rev-vdW-DF2 run on S diffusion along the coincidence interface of Cu(111) with two sheets of 2H-MoS2, periodic interface cell with 19:12 surface cells, 6.6° between the lattices, MoS₂ strain -0.2% × -0.2% (remark: the same calculation in r2SCAN missed its lab check; an idealized interface) finished: energy penalty for substitutional occupancy by S relative to its most stable state there = 0.00 eV, ΔE(S_Cu–V_Cu) vs. the lowest-energy S configuration there = 0.18 eV
r2SCAN+rVV10 run on S diffusion along the coincidence interface of Ir(111) with two sheets of graphene, surface cell ratio 13:16, relative rotation 13.9°, residual graphene strain -0.5% / -0.5% (remark: the same calculation in r2SCAN missed its lab check; an idealized interface) finished: energy penalty for substitutional occupancy by S relative to its most stable state there = 1.15 eV, E(S interstitial or interstitialcy) − E(most stable S state there) = 0.00 eV